First-principles data

- BaIrSbO₆(11-20) slab (P312, no. 149), 8.0 Å slab: BLYP largest local spin magnetic moment μ_spin 0.500 μB
- Na₂OsRuF₁₂ (C2, no. 5): BLYP largest local spin magnetic moment μ_spin 2.009 μB